| crystal | space group | method | low-frequency dielectric constant |
|---|---|---|---|
| β-silver tetraiodomercurate(II) | - | r2SCAN and r2SCAN+rVV10 | 8.8 |
| BiScO<sub>4</sub> | Cmmm, #65 | r2SCAN meta-GGA | 16.9 |
| Sr<sub>2</sub>CoTeO<sub>6</sub> | P2<sub>1</sub>/c, #14 | r2SCAN+U and HSE06 | 14.7 |
| CaBi<sub>2</sub>O<sub>4</sub> | C2/m, #12 | r2SCAN and r2SCAN+rVV10 | 26.2 |
| Sr<sub>2</sub>SnSeS<sub>3</sub> | Ama2, #40 | r2SCAN and r2SCAN+rVV10 | 10.7 |
| SrLaFeO<sub>4</sub> | I4mm, #107 | r2SCAN+U and HSE06 | 37.3 |
| Na<sub>5</sub>GdMo<sub>4</sub>O<sub>16</sub> | I4<sub>1</sub>/a, #88 | r2SCAN and HSE06 | 7.6 |
| MnRhSnO<sub>6</sub> | P4<sub>2</sub>nm, #102 | PBEsol+U | 20.6 |
| calcium hydride iodide | P4/nmm, #129 | r2SCAN and r2SCAN+rVV10 | 7.9 |
| BaAuF<sub>6</sub> | P-1, #2 | r2SCAN and HSE06 | 8.2 |
| Ba<sub>7</sub>MnFe<sub>6</sub>F<sub>34</sub> | C2/m, #12 | r2SCAN+U and HSE06 | 11.2 |
| tetragonal Nd<sub>2</sub>MoO<sub>6</sub> | I4<sub>1</sub>/acd, #142 | r2SCAN meta-GGA | 13.9 |
| Ba<sub>3</sub>AlHO<sub>4</sub> | Pnma, #62 | r2SCAN meta-GGA | 15.5 |
| Cs<sub>3</sub>AlO<sub>3</sub> | P2<sub>1</sub>/c, #14 | r2SCAN meta-GGA | 11.1 |
| Bi<sub>7</sub>O<sub>5</sub>F<sub>11</sub> | C2, #5 | r2SCAN meta-GGA | 32.5 |
| Y<sub>3</sub>RuO<sub>7</sub> | C222<sub>1</sub>, #20 | r2SCAN and HSE06 | 26.2 |